Computed values

With r²SCAN+rVV10, we obtain for a surface Pd atom (bonded to 9 Pd; level with the surface's top heavy atom; one of 16 alike) of bare Pd(111) a minimum bond distance r_min(Pd–Pd) of 2.75 Å and a longest Pd–Pd bond length of 2.76 Å.